DFT results

Crystal & Symmetry & Case & Functional & Remark & Result \\
\hline
a 4-atom Co cluster on bare θ-TaN(0001), ending in Ta & - & lowest form found, unreacted with the surface & r²SCAN+rVV10 & this method missed its lab check; the program warned about an electronic state; the slab's magnetism may be an artefact; its magnetic state differs between methods; the reference is hcp Co, though this method puts fcc lower & E_f/atom, referenced to the bulk metal 0.10 eV \\
Si(100)-(2×1) surface with every surface dimer terminated by one H per atom & - & etch step (*Si)SiF3 + HCl(g) → *SiH + SiClF3(g) (HCl breaking the last Si-Si back bond; once the site has reacted with 2 HF), surface unit cell of 1.18 nm² & RPBE//r²SCAN+rVV10 & not checked against measurements & E_ads of the reactant prior to reaction (more negative = stronger binding) 0.03 eV; E_rxn at the best site found, isolated reactants to isolated products -1.34 eV \\
amorphous SiO2 with 4.1 OH per nm² & - & reaction O-H* + MoOCl4 → O-MoOCl3* + HCl at a full inhibitor layer of acetic acid (bound by AcOH + OH* → C2H3O2* + H2O; 3.4 per nm²), 1.45 nm² cell & r²SCAN+rVV10 & an unconfirmed saddle; one patch of a glass that a learned potential made; the slab has a lower form & H–Cl distance of the forming or breaking bond in the activated complex 1.48 Å; Mo–O distance of the forming or breaking bond in the activated complex 2.12 Å; O–H distance of the forming or breaking bond in the activated complex 1.31 Å; Mo–Cl distance of the forming or breaking bond in the activated complex 2.70 Å \\
perovskite SrTiO3 with 1 Hf for Ti in 4 formula units & - & (111) film clamped to the lattice of SrRuO3, space group P1, pseudocubic axes a ≤ b ≤ c, single domain at 0 K and fixed strain & DFT-PBEsol & the same calculation in r2SCAN+rVV10 missed its lab check; functionals disagree over twofold along one direction; for one orientation of the dopants; the cell is polar, so this may be a frozen ferroelectric's response; omits the quantum motion that keeps real SrTiO3 non-polar & average static dielectric constant 137; out-of-plane static κ 148; static dielectric constant ε0 in the a direction 190; static dielectric constant along b 166; static k value in the c direction 54.0 \\
NH3/Rh(111) with 1.9 EtCp nm⁻² preadsorbed & - & 1.57 nm² surface supercell & optB88-vdW//rev-vdW-DF2 & the same calculation in rev-vdW-DF2 missed its lab check on clean surfaces & Ead (negative = bound) -0.72 eV \\
HfF4 bulk phase & C2/c & etch reaction HfF4(s) + NH3(g) → HfF4(NH3)(g) & r²SCAN+rVV10 & - & net reaction energy per atom removed 1.60 eV \\
the aqueous oxidation of the Ge-Si bond of Ge(OSiH3)3-SiH3 (a cluster model of SiGe under its native oxide) by peracetic acid & - & 3 further explicit waters, etchant at 1 mol/L, multistep oxidation & LC-ωPBE-D3(BJ)/SMD//B3LYP-D4 & this method missed its lab check & ΔGRC relative to isolated reactants (T = 25 °C) 18.8 kJ mol⁻¹; Gibbs free energy of the first intermediate (bond intact) relative to the separated reactants at 25 °C 37.3 kJ mol⁻¹; G(TS2) − G(separated reactants) for Ge–Si bond breaking with H transfer at 25 °C 41.5 kJ mol⁻¹; second-intermediate free energy ΔG measured from the separate reactants at 25 °C (bond ruptured, nothing bound in its place) 18.7 kJ mol⁻¹; Gibbs energy of the third transition state relative to the separated reactants (2 Ge-O bonds form and O-O breaks, 25 °C) 89.9 kJ/mol; G(product complex) − G(separated reactants) at 25 °C -417.2 kJ mol⁻¹ \\
Cu in place of one Pd atom 3.9 Å below the Pd(100) surface & - & - & RPBE on rescaled rev-vdW-DF2 geometries & the same calculation in rev-vdW-DF2 missed its lab check on pure metals & substitutional formation energy E_form (Cu supplied by solid copper, Pd removed to solid palladium) -0.28 eV \\
amorphous In-Ga-Zn oxide (In:Ga:Zn = 1:2:1) & - & Zn atom (bonded to 4 O; 2.79 Å from the defect) at interstitial H (charge +1; as a hydroxyl; nearest metals Ga at 2.4 Å, Ga at 2.4 Å, Zn at 2.4 Å, Ga at 2.7 Å and Zn at 2.8 Å) & DFT-r2SCAN & not checked against measurements; a learned potential made the glass; without the cell's charged background, about 0.2 eV higher per unit of positive charge; with the core hole its sign may differ & ΔEB(Zn 1s, initial state) with respect to the pristine-film Zn average 0.14 eV; Zn 1s binding energy shift without final-state effects, relative to the same atom in the absence of the defect 0.09 eV \\
Si dangling bond (backed by three Si) with added OH near the interface of HfO2 on Si(001) & - & distance from interface 1 0.6 Å, within Si, upper (001) face adjoining HfO2 & HISS & one site in one model; shallow levels aren't counted; a lower structure may be missing & equilibrium charge state for any Fermi level position in the Si gap 0.00 e \\
gas-phase reaction Si(NEtMe)4 + H2O → Si(NEtMe)3(OH) + HNEtMe & - & - & transition-state theory on PBE0-D3(BJ) & not checked against measurements; the barrier from the reactants' complex may be much higher & log10 of the pseudo-first-order rate constant in s⁻¹ at 100 Pa of co-reactant and 200 °C -10.5; log10 of the pseudo-first-order rate constant in s⁻¹ at 100 Pa of co-reactant and 300 °C -8.4; log10 of the pseudo-first-order rate constant in s⁻¹ at 100 Pa of co-reactant and 400 °C -6.9 \\
Sc-doped zinc-blende AlN (58.3% of cations replaced) & - & no applied stress, one SQS realization with cell contents Sc28Al20N48 & HSE06 on r²SCAN+rVV10 geometries & this method missed its lab check & calculated energy band gap (counting any defect levels) 3.78 eV \\